ordered AuGa$_{1.5}$Al$_{0.5}$ [P$\bar{4}$m2] was studied in r2SCAN meta-GGA, where its 11 component of the elastic stiffness tensor in Voigt notation equals 130 GPa, its 12 component of the elastic stiffness tensor in Voigt notation equals 65.4 GPa, its 13 component of the elastic stiffness tensor in Voigt notation equals 84.3 GPa, its 33 component of the elastic stiffness tensor in Voigt notation equals 116 GPa, its 44 component of the elastic stiffness tensor in Voigt notation equals 33.0 GPa and its 66 component of the elastic stiffness tensor in Voigt notation equals 15.3 GPa. Within r2SCAN meta-GGA, RhGa$_{3}$ [Cmcm] is found to have a 44 component of the elastic stiffness tensor in Voigt notation of 36.9 GPa, a 55 component of the elastic stiffness tensor in Voigt notation of 81.8 GPa and a 66 component of the elastic stiffness tensor in Voigt notation of 57.9 GPa. Within r²SCAN+U, Mn$_{3}$Ta$_{2}$O$_{8}$ [I4$_{1}$/a] is found to have a 16 component of the elastic stiffness tensor in Voigt notation of 12.8 GPa. Ca$_{2}$Pt$_{3}$InGe$_{4}$ [P$\bar{4}$m2] was studied in r2SCAN meta-GGA, where its 11 component of the elastic stiffness tensor in Voigt notation equals 134 GPa, its 12 component of the elastic stiffness tensor in Voigt notation equals 72.2 GPa, its 13 component of the elastic stiffness tensor in Voigt notation equals 93.2 GPa, its 33 component of the elastic stiffness tensor in Voigt notation equals 158 GPa, its 44 component of the elastic stiffness tensor in Voigt notation equals 24.9 GPa and its 66 component of the elastic stiffness tensor in Voigt notation equals 18.8 GPa. Within r2SCAN meta-GGA, Ag$_{5}$Zn$_{2}$Ga$_{2}$ [P$\bar{1}$] is found to have a 11 component of the elastic stiffness tensor in Voigt notation of 129 GPa, a 12 component of the elastic stiffness tensor in Voigt notation of 69.9 GPa, a 13 component of the elastic stiffness tensor in Voigt notation of 83.5 GPa, a 22 component of the elastic stiffness tensor in Voigt notation of 144 GPa, a 23 component of the elastic stiffness tensor in Voigt notation of 83.0 GPa and a 33 component of the elastic stiffness tensor in Voigt notation of 91.9 GPa. CsCoC$_{4}$O$_{4}$ [I$\bar{4}$] was studied in r2SCAN meta-GGA, where its 11 component of the elastic stiffness tensor in Voigt notation equals 15.9 GPa, its 12 component of the elastic stiffness tensor in Voigt notation equals 8.9 GPa, its 13 component of the elastic stiffness tensor in Voigt notation equals 9.0 GPa, its 33 component of the elastic stiffness tensor in Voigt notation equals 17.4 GPa, its 44 component of the elastic stiffness tensor in Voigt notation equals 5.0 GPa and its 66 component of the elastic stiffness tensor in Voigt notation equals 5.3 GPa. Within r2SCAN meta-GGA, orthorhombic TbCuSO7H3 [Pnma] is found to have a 44 component of the elastic stiffness tensor in Voigt notation of 42.4 GPa, a 55 component of the elastic stiffness tensor in Voigt notation of 40.9 GPa and a 66 component of the elastic stiffness tensor in Voigt notation of 33.0 GPa. Within r2SCAN meta-GGA, Zr$_{2}$S$_{3}$ [P2$_{1}$/m] is found to have a 11 component of the elastic stiffness tensor in Voigt notation of 80.9 GPa, a 12 component of the elastic stiffness tensor in Voigt notation of 22.7 GPa, a 13 component of the elastic stiffness tensor in Voigt notation of 54.8 GPa, a 22 component of the elastic stiffness tensor in Voigt notation of 141 GPa, a 23 component of the elastic stiffness tensor in Voigt notation of 53.3 GPa and a 33 component of the elastic stiffness tensor in Voigt notation of 131 GPa. Within r²SCAN+rVV10, CH$_{4}$O$_{7}$P$_{2}$Pu [P$\bar{1}$] is found to have a 44 component of the elastic stiffness tensor in Voigt notation of 29.0 GPa, a 55 component of the elastic stiffness tensor in Voigt notation of 29.4 GPa, a 66 component of the elastic stiffness tensor in Voigt notation of 29.4 GPa, a 14 component of the elastic stiffness tensor in Voigt notation of 5.4 GPa, a 15 component of the elastic stiffness tensor in Voigt notation of -6.1 GPa and a 16 component of the elastic stiffness tensor in Voigt notation of -13.6 GPa. Within r2SCAN meta-GGA, Sr$_{6}$CaSn(BO$_{3}$)$_{6}$ [R$\bar{3}$] is found to have a 15 component of the elastic stiffness tensor in Voigt notation of 9.5 GPa. Within r2SCAN meta-GGA, FeCo$_{7}$ [P4/mmm] is found to have a 11 component of the elastic stiffness tensor in Voigt notation of 383 GPa, a 12 component of the elastic stiffness tensor in Voigt notation of 74.4 GPa, a 13 component of the elastic stiffness tensor in Voigt notation of 172 GPa, a 33 component of the elastic stiffness tensor in Voigt notation of 263 GPa, a 44 component of the elastic stiffness tensor in Voigt notation of 155 GPa and a 66 component of the elastic stiffness tensor in Voigt notation of 31.8 GPa. Cu$_{2}$GaBS$_{4}$ [I$\bar{4}$] was studied in r2SCAN meta-GGA, where its 16 component of the elastic stiffness tensor in Voigt notation equals -1.0 GPa.